Simulation summary

NbW2Mo [Immm] by SCAN+rVV10 -> cell volume per atom 16 Å³/atom
discandium carbide [P-3m1], substitutional germanium on the carbon site, 25% Ge by HSE06 -> density of states N(E) averaged over approximately E<sub>F</sub> ± 0.4 eV 0.601 states/eV per atom
CaSc<sub>2</sub>MoO<sub>6</sub> [R3], neutral calcium-on-scandium antisite (site 1 of 2), 40-atom cell, from the pure elements by PBEsol -> defect formation energy 0.9 eV
YSc2O4 [Cmcm], P substituting for O (next to 2 Sc and 2 Y), 1 in 24 by MACE-MPA-0 (machine-learned potential) -> substitutional energy 5.3 eV